DFT results

Within DFT-r2SCAN, a Zn atom (bonded to 4 O; 2.37 Å from the defect) at interstitial H (charge -1; as a hydroxyl; nearest metals Zn at 2.3 Å, Zn at 2.4 Å, Zn at 2.6 Å, Ga at 2.6 Å and Zn at 2.6 Å) in amorphous Ga-Zn oxide (Ga:Zn = 1:5) (remark: not checked against measurements; a learned potential made the glass; metals trap two of the electrons, and in HSE06 such forms are almost never as stable as charge +1; includes a lasting rearrangement of the glass; without the cell's charged background, about 0.2 eV higher per unit of positive charge; with the core hole its sign may differ) is found to have a ΔEB(Zn 1s, initial state) with respect to the pristine-film Zn average of -0.41 eV and an initial-state contribution to the Zn 1s binding energy shift, referenced to the same atom with no defect present of -0.04 eV.

Within DFT-r2SCAN, a Zn atom (bonded to 4 O; 3.68 Å from the defect) at an O vacancy (charge 0; the missing O was bonded to 3 Ga; nearest metals Ga at 1.6 Å, Ga at 1.7 Å, Ga at 2.4 Å, Zn at 3.0 Å and Zn at 3.4 Å) in gallium zinc oxide (amorphous, 1 Ga per 1 Zn) (remark: not checked against measurements; a learned potential made the glass; with the core hole its sign may differ) is found to have a ΔEB(Zn 1s, initial state) with respect to the pristine-film Zn average of -0.02 eV and an initial-state contribution to the Zn 1s binding energy shift, referenced to the same atom with no defect present of 0.13 eV.

Within DFT-r2SCAN, a Zn atom (bonded to 5 O; to 4 O without the defect; 2.51 Å from the defect) at interstitial H (charge +1; as a hydroxyl; nearest metals Zn at 2.4 Å, Zn at 2.5 Å, Zn at 2.5 Å, Zn at 2.7 Å and In at 3.2 Å) in amorphous indium gallium zinc oxide with an atomic ratio of In:Ga:Zn = 1:1:4 (remark: not checked against measurements; a learned potential made the glass; without the cell's charged background, about 0.2 eV higher per unit of positive charge; with the core hole its sign may differ) is found to have a ΔEB(Zn 1s, initial state) with respect to the pristine-film Zn average of 0.11 eV and an initial-state contribution to the Zn 1s binding energy shift, referenced to the same atom with no defect present of 0.07 eV.

A Zn atom (bonded to 4 O; 3.66 Å from the defect) at an O vacancy with one H 2.8 Å away (charge -1; as H on metal; the missing O was bonded to 3 Ga; the metals nearest to the vacant site are Ga at 1.5 Å, Ga at 1.6 Å, Ga at 2.5 Å, Zn at 3.3 Å and Zn at 3.7 Å) in gallium zinc oxide (amorphous, 1 Ga per 2 Zn) was studied in DFT-r2SCAN (remark: not checked against measurements; a learned potential made the glass; metals trap two of the electrons, and in HSE06 such forms are almost never as stable as charge +1; without the cell's charged background, about 0.2 eV higher per unit of positive charge; with the core hole its sign may differ), where its ΔEB(Zn 1s, initial state) with respect to the pristine-film Zn average equals 0.21 eV and its initial-state contribution to the Zn 1s binding energy shift, referenced to the same atom with no defect present equals 0.12 eV.

A Zn atom (bonded to 4 O and 1 H; to 5 O without the defect; 1.93 Å from the defect) at an O vacancy holding two H (charge 0; as two H on metals; the missing O was bonded to 2 Ga and 2 Zn; nearest metals Zn at 1.9 Å, Ga at 2.0 Å, Ga at 2.1 Å, Zn at 2.4 Å and Zn at 3.4 Å) in amorphous indium gallium zinc oxide with an atomic ratio of In:Ga:Zn = 1:3:2 was studied in DFT-r2SCAN (remark: not checked against measurements; a learned potential made the glass; with the core hole its sign may differ), where its ΔEB(Zn 1s, initial state) with respect to the pristine-film Zn average equals 0.44 eV and its initial-state contribution to the Zn 1s binding energy shift, referenced to the same atom with no defect present equals 0.14 eV.

Within DFT-r2SCAN, a Zn atom (bonded to 3 O; 3.77 Å from the defect) at an O vacancy holding one H (charge -1; as H on metal; the missing O was bonded to 1 In and 2 Zn; nearest metals Zn at 1.7 Å, In at 1.9 Å, Zn at 2.0 Å, Zn at 3.1 Å and Zn at 3.4 Å) in indium zinc oxide (amorphous, 1 In per 1 Zn) (remark: not checked against measurements; a learned potential made the glass; it may ionize in a larger cell; metals trap two of the electrons, and in HSE06 such forms are almost never as stable as charge +1; without the cell's charged background, about 0.2 eV higher per unit of positive charge; with the core hole its sign may differ) is found to have a ΔEB(Zn 1s, initial state) with respect to the pristine-film Zn average of 0.60 eV and an initial-state contribution to the Zn 1s binding energy shift, referenced to the same atom with no defect present of 0.01 eV.

A Zn atom (bonded to 4 O; 3.42 Å from the defect) at interstitial H (charge -1; as a hydroxyl; nearest metals Zn at 2.4 Å, In at 2.5 Å, In at 2.5 Å, Ga at 2.7 Å and Ga at 2.7 Å) in amorphous indium gallium zinc oxide with an atomic ratio of In:Ga:Zn = 2:3:1 was studied in DFT-r2SCAN (remark: not checked against measurements; a learned potential made the glass; metals trap two of the electrons, and in HSE06 such forms are almost never as stable as charge +1; without the cell's charged background, about 0.2 eV higher per unit of positive charge; with the core hole its sign may differ), where its ΔEB(Zn 1s, initial state) with respect to the pristine-film Zn average equals 0.12 eV and its initial-state contribution to the Zn 1s binding energy shift, referenced to the same atom with no defect present equals -0.19 eV.

Within DFT-r2SCAN, a Zn atom (bonded to 4 O; 3.72 Å from the defect) at interstitial H (charge +1; as a hydroxyl; nearest metals Ga at 2.4 Å, Zn at 2.5 Å, Ga at 2.7 Å, Zn at 2.8 Å and In at 2.9 Å) in amorphous In-Ga-Zn oxide (In:Ga:Zn = 1:1:2) (remark: not checked against measurements; a learned potential made the glass; without the cell's charged background, about 0.2 eV higher per unit of positive charge; with the core hole its sign may differ) is found to have a ΔEB(Zn 1s, initial state) with respect to the pristine-film Zn average of 0.14 eV and an initial-state contribution to the Zn 1s binding energy shift, referenced to the same atom with no defect present of 0.19 eV.

A Zn atom (bonded to 4 O; 3.77 Å from the defect) at an O vacancy with one H 3.7 Å away (charge +1; as H on metal; the missing O was bonded to 3 In and 2 Zn; the metals nearest to the vacant site are Zn at 2.2 Å, In at 2.2 Å, In at 2.3 Å, In at 2.5 Å and Zn at 2.5 Å) in amorphous indium gallium zinc oxide with an atomic ratio of In:Ga:Zn = 2:1:3 was studied in DFT-r2SCAN (remark: not checked against measurements; a learned potential made the glass; without the cell's charged background, about 0.2 eV higher per unit of positive charge; with the core hole its sign may differ), where its ΔEB(Zn 1s, initial state) with respect to the pristine-film Zn average equals 0.01 eV and its initial-state contribution to the Zn 1s binding energy shift, referenced to the same atom with no defect present equals 0.11 eV.

A Zn atom (bonded to 4 O; 3.72 Å from the defect) at an O vacancy holding one H (charge -1; as H on metal; the missing O was bonded to 1 In, 1 Ga and 1 Zn; nearest metals Ga at 1.6 Å, In at 1.9 Å, Zn at 1.9 Å, Ga at 3.2 Å and In at 3.5 Å) in a-InGaZnO4 (cooling rate 3 K/ps) was studied in DFT-r2SCAN (remark: not checked against measurements; a learned potential made the glass; metals trap two of the electrons, and in HSE06 such forms are almost never as stable as charge +1; includes a lasting rearrangement of the glass; without the cell's charged background, about 0.2 eV higher per unit of positive charge; with the core hole its sign may differ), where its ΔEB(Zn 1s, initial state) with respect to the pristine-film Zn average equals 0.50 eV and its initial-state contribution to the Zn 1s binding energy shift, referenced to the same atom with no defect present equals 0.24 eV.

Within DFT-r2SCAN, a Zn atom (bonded to 5 O; to 4 O without the defect; 2.58 Å from the defect) at interstitial H (charge +1; as a hydroxyl; nearest metals Zn at 2.4 Å, Zn at 2.5 Å, Zn at 2.5 Å, Zn at 2.6 Å and Zn at 2.6 Å) in amorphous In-Zn oxide (In:Zn = 1:5) (remark: not checked against measurements; a learned potential made the glass; includes a lasting rearrangement of the glass; without the cell's charged background, about 0.2 eV higher per unit of positive charge; with the core hole its sign may differ) is found to have a ΔEB(Zn 1s, initial state) with respect to the pristine-film Zn average of -0.15 eV and an initial-state contribution to the Zn 1s binding energy shift, referenced to the same atom with no defect present of 0.09 eV.

A Zn atom (bonded to 3 O; to 4 O without the defect; 1.67 Å from the defect) at an O vacancy with one H 2.7 Å away (charge -1; as H on metal; the missing O was bonded to 1 In, 1 Ga and 1 Zn; the metals nearest to the vacant site are Ga at 1.6 Å, Zn at 1.7 Å, In at 2.3 Å, Zn at 3.2 Å and Zn at 3.7 Å) in amorphous indium gallium zinc oxide with an atomic ratio of In:Ga:Zn = 5:1:6 was studied in DFT-r2SCAN (remark: not checked against measurements; a learned potential made the glass; it may ionize in a larger cell; metals trap two of the electrons, and in HSE06 such forms are almost never as stable as charge +1; without the cell's charged background, about 0.2 eV higher per unit of positive charge; with the core hole its sign may differ), where its ΔEB(Zn 1s, initial state) with respect to the pristine-film Zn average equals 0.38 eV and its initial-state contribution to the Zn 1s binding energy shift, referenced to the same atom with no defect present equals 0.69 eV.